According to optPBE-vdW, the (001) surface of Ca2RuSi2 (C2/m) (8.8 Å film) has a work function of 3.2 eV.